DFT results

1. Si$_2$AsP, free-standing 2D crystal: PBE mean nearest-neighbour (NN) spacing 2.317 Å, vertical distance between the top and bottom atoms 4.800 Å, lattice parameter a 3.616 Å, cell length b 20.96 Å, avg. distance from Si to its 4 NNs 2.351 Å
2. Ga$_5$PAs$_4$ (R3m, No. 160), (11-20)-oriented surface, 8.1 Å film: PBE mean nearest-neighbour (NN) spacing 2.435 Å, distance between the top and bottom atomic planes of the slab 6.645 Å, shortest interatomic distance d$_{min}$ 2.348 Å
3. Pb2TeS (P4/mmm), (110) surface, 12.6 Å film: PBEsol mean nearest-neighbour (NN) spacing 2.882 Å, distance between the top and bottom atomic planes of the slab 9.979 Å, shortest interatomic distance d$_{min}$ 2.684 Å
4. PtNiGeSi (Pmn2$_1$, No. 31), (1 0 0)-oriented surface, 7.1 Å film: PBEsol mean nearest-neighbour (NN) spacing 2.333 Å, distance between the top and bottom atomic planes of the slab 5.396 Å, shortest interatomic distance d$_{min}$ 2.259 Å
5. HfTa$_2$C$_3$ (I4/mmm, No. 139), (0 0 1)-oriented surface, 13.5 Å film: r2SCAN mean nearest-neighbour (NN) spacing 2.196 Å, distance between the top and bottom atomic planes of the slab 11.39 Å, shortest interatomic distance d$_{min}$ 2.093 Å
6. Co, (111) film, about 14 Å thick, with Ni for the outermost Co: PBE mean nearest-neighbour (NN) spacing 2.472 Å, vertical distance between the top and bottom atoms 12.11 Å, substituent–host nearest-neighbor distance in the film 2.464 Å
7. InAlPSb (P3m1), (11-20) surface, 4.3 Å film: PBE mean nearest-neighbour (NN) spacing 2.463 Å, distance between the top and bottom atomic planes of the slab 3.284 Å, shortest interatomic distance d$_{min}$ 2.317 Å
8. LiCdO$_2$ (R-3m, No. 166), (11-20)-oriented surface, 8.0 Å film: PBEsol mean nearest-neighbour (NN) spacing 2.032 Å, distance between the top and bottom atomic planes of the slab 6.429 Å, shortest interatomic distance d$_{min}$ 1.880 Å
9. KMgBi (P4/nmm, No. 129), (1 0 0)-oriented surface, 9.7 Å film: r2SCAN mean nearest-neighbour (NN) spacing 3.114 Å, distance between the top and bottom atomic planes of the slab 7.533 Å, shortest interatomic distance d$_{min}$ 2.826 Å
10. NbGe$_2$ (niobium digermanide) (I4/mmm, No. 139), (0 0 1)-oriented surface, 4.2 Å film: PBEsol mean nearest-neighbour (NN) spacing 2.612 Å, distance between the top and bottom atomic planes of the slab 2.569 Å, shortest interatomic distance d$_{min}$ 2.569 Å
11. LiGaSe$_2$ (LGSe), thin (11-20)-oriented layer, about 8 Å thick (on the ordered crystal's own axes), with Te for the outermost Se: PBE mean nearest-neighbour (NN) spacing 2.429 Å, vertical distance between the top and bottom atoms 7.702 Å, substituent–host nearest-neighbor distance in the film 2.470 Å
12. TiTaCN (R3m, No. 160), (11-20)-oriented surface, 9.2 Å film: PBEsol mean nearest-neighbour (NN) spacing 2.083 Å, distance between the top and bottom atomic planes of the slab 7.739 Å, shortest interatomic distance d$_{min}$ 1.993 Å